Calculated properties

Within r2SCAN+rVV10, KLaMnTe3 (Cmcm) is found to have a splitting between the top valence band and the next same-spin band of 0.00 eV.
Within DFT (r2SCAN), FNPa (#166) is found to have a splitting between the top valence band and the next same-spin band of 2.50 eV.
PbTcBr6 (C2/m) was studied in r2SCAN+rVV10, where its splitting between the top valence band and the next same-spin band equals 0.20 eV.
perovskite rubidium copper trifluoride (#140) was studied in DFT (r2SCAN), where its splitting between the top valence band and the next same-spin band equals 0.00 eV.
Within DFT (r2SCAN), GeLi₄O₆Rh (#5) is found to have a splitting between the top valence band and the next same-spin band of 0.23 eV.
Br₆NaTcTl (#163) was studied in r2SCAN+rVV10, where its splitting between the top valence band and the next same-spin band equals 0.21 eV.
Li₂O₆VW (#1) was studied in r2SCAN+U, where its splitting between the top valence band and the next same-spin band equals 1.65 eV.
Cu₂NdO₇Sr₂Tl (#25) was studied in DFT (r2SCAN), where its splitting between the top valence band and the next same-spin band equals 0.00 eV.
Within r2SCAN+U, BaCoO₆Rh (#1) is found to have a splitting between the top valence band and the next same-spin band of 0.05 eV.
Within r2SCAN+U, MnO₄Pb₂ (#114) is found to have a splitting between the top valence band and the next same-spin band of 0.02 eV.
Within DFT (r2SCAN), Ag₂GdS₄Tb (#35) is found to have a splitting between the top valence band and the next same-spin band of 0.29 eV.
Eu₂H₆Ru (#225) was studied in DFT (r2SCAN), where its splitting between the top valence band and the next same-spin band equals 0.00 eV and its depth of the opposite-spin valence-band top below the VBM equals 2.38 eV.